Within PBE0-D3(BJ), the gas-phase reaction CrO2H2 → CrO2H + H is found to have an interatomic distance from chromium to the hydrogen atom of the leaving ligand in the reactant of 1.570 Å, a sum of Wiberg-Mayer bond orders to the leaving ligand of 0.76, a relaxed force constant of the breaking bond of 225 N/m, a net Bader charge on the leaving group in the reactant of -0.26 e and a non-ZPE-corrected dissociation energy to fragments in their unrelaxed geometries of 219 kJ/mol.